Computed values

crystal; space group; functional; S–neighbour distance averaged over the 4 closest atoms [Å]; Se–neighbour distance averaged over the 4 closest atoms [Å]
Ag2Cu4As2Se3S5; Cm; r2SCAN; 2.340; 2.462
NaMg2AlSeS3; Cm; PBEsol; 2.475; 2.588